DFT results

Mg₂Te₃O₈ (110) surface (space group C2/c, #15) by G0W0 from r²SCAN, with the vacuum from r²SCAN (remark: about 0.3 eV less on a face of like energy) => EA (G0W0) 2.11 eV, G₀W₀ ionization energy (IE) of the lowest-energy facet 7.72 eV
Na₄TeO₅ (1-11) surface (space group P-1, #2) by G0W0 from r²SCAN, with the vacuum from r²SCAN => EA (G0W0) 1.58 eV, G₀W₀ ionization energy (IE) of the lowest-energy facet 6.85 eV
Sr₆CdZr(BO₃)₆ (3-2-12) surface (space group R-3, #148) by G0W0 from r²SCAN, with the vacuum from r²SCAN => EA (G0W0) 0.92 eV, G₀W₀ ionization energy (IE) of the lowest-energy facet 7.93 eV
cadmium tin phosphide chalcopyrite (110) surface by band alignment in G0W0 (on r²SCAN's bands) => EA (G0W0) 4.75 eV [experiment: CdSnP2 (chalcopyrite, I-42d): electron affinity 4.41 eV]